Task: estimate the DFT-r2SCAN result for HfSn<sub>3</sub>O<sub>8</sub> in C222, #21.
Answer: V/N 13.7 Å³ per atom

Task: estimate the PET-OMat-S (machine-learned potential) result for AgYTe<sub>2</sub> in I-42d, #122.
Answer: ΔH<sub>f</sub> -0.77 eV/atom

Task: estimate the LAK result for Pb<sub>3</sub>SnO in Pm-3m, #221.
Answer: ΔH<sub>f</sub> -0.34 eV/atom

Task: estimate the DFT-HSE06 result for CaZnSSe in P6<sub>3</sub>mc, #186.
Answer: D<sub>calc</sub> 3.300 g/cm^3, mean nearest-neighbor separation 2.469 angstrom, a 4.263 angstrom, c-axis lattice parameter 13.84 angstrom and mean distance d<sub>avg</sub> of the 4 nearest atoms from the Ca site 2.702 angstrom

Task: estimate the rev-vdW-DF2 result for ZnCd2Sn3O6 in P4mm (at 4 GPa) (remark: doubtful: the gap is so narrow that the bands may be crossed or inverted).
Answer: theoretical band gap 0.10 eV

Q: What does DFT-r2SCAN give for Sn<sub>4</sub>Hg<sub>2</sub>S<sub>3</sub>Te<sub>3</sub> in Pm, #6 (at 4 GPa)?
A: The V/N is 27.5 Å³ per atom.

Task: estimate the SevenNet-0+D3(BJ) (machine-learned potential) result for BaCdH<sub>4</sub>F<sub>8</sub> in F222, #22.
Answer: softest optical mode frequency at q = 0 (negative if unstable) 24.45 cm-1

Q: What does PET-OMAD-S (machine-learned potential) give for YGe in F-43m?
A: The structural energy difference relative to the Cmcm form is 1119 meV atom⁻¹.

Q: What does MACE-MPA-0 (machine-learned potential) give for NaBiZr<sub>2</sub>O<sub>6</sub> in C2/m, #12?
A: The ΔH<sub>f</sub> is -2.61 eV/atom.

Q: What does PBEsol+SOC give for NpAu<sub>2</sub>Si<sub>2</sub> in I4/mmm, #139?
A: The theoretical band gap is 0.00 eV.

Q: What does DFT-HSE06 give for HfTaW2Ge2 in P4mm?
A: The DOS within ~0.2 eV of E<sub>F</sub> is 0.498 states/eV per atom.

Q: What does DFT-HSE06 give for Rb<sub>2</sub>MgF<sub>2</sub>I<sub>2</sub> in I4/mmm, #139?
A: The theoretical lowest direct band-gap energy E<sub>dir</sub> is 4.600 eV.